Simulation summary

Formula  System  Theory  Remark  Result
antiparallel bilayer of GaSe-type AlSe on PtSe2 sliding from AbC AccA to AbC BaaB stacking  stacking notation starts at the bottom, capitals mark anions, common in-plane lattice imposed on the layers  DFT-LDA  not checked against measurements  peak interlayer shear stress (out of AbC BaaB stacking) 381 MPa
PtSSe over PtS<sub>2</sub> (S, Pt and Se planes from the bottom up) under AbC AcB-to-AbC BaC sliding  stacking notation starts at the bottom, capitals mark anions, common in-plane lattice imposed on the layers  DFT-LDA  not checked against measurements  peak interlayer shear stress out of AbC AcB stacking 756 MPa
R-type 2L-MoS<sub>2</sub> in a sliding-induced stacking transition from AbA BcB to AbA CaC  anion sites in capitals, lowest plane first, at a biaxial strain of -1%  rev-vdW-DF2  not checked against measurements  peak interlayer shear stress τ<sub>max</sub> 514 MPa
an antiparallel bilayer of MgBr2 on SnSe2 sliding from AbC AcB to AbC BaC stacking  sites lettered from the bottom, anions in capitals, strained to a common lattice  DFT-LDA  not checked against measurements  peak interlayer shear stress out of AbC AcB stacking 244 MPa